DFT results

ordered Ge₀.₅Si₀.₅O₂ (No. 20) by SevenNet-0 (machine-learned potential) -> volume 15.4 Å³ per atom
ordered W₀.₅Mo₀.₅VO₅ (No. 81) by PET-OMat-S+D3(BJ) (machine-learned potential) -> bulk modulus 22 GPa
ordered Sn₀.₃₇₅Si₀.₆₂₅ (No. 35) by DFT-PBEsol -> lowest optical phonon at the zone centre (negative if imaginary) 52.76 cm⁻¹
ordered Hf₀.₅Ti₀.₅Ge (No. 38), (001) biaxial strain, ε = +1% by DFT-PBEsol (remark: doubtful) -> mean Fermi velocity 3.769 10⁵ m/s
Pb₃Sn₂S₂Se₃ (No. 166), +3% biaxial strain in (10-10), no Poisson relaxation by BLYP -> calculated smallest direct gap 0.409 eV
SnO, isolated sheet, in-plane uniaxial ε = +2.25%, ⊥ shortest lattice translation by DFT-PBE -> electron affinity 2.35 eV
ordered Cd₀.₅Zn₀.₅S (No. 156), (0001) biaxial strain, ε = -0.5% by DFT-PBEsol (remark: doubtful) -> mean electronic relative permittivity 6.256, long-wavelength refractive index (mean over directions) 2.501
K₃VO₃F₂ (No. 42) by DFT (r2SCAN) -> largest spin moment on one atom 0.000 μB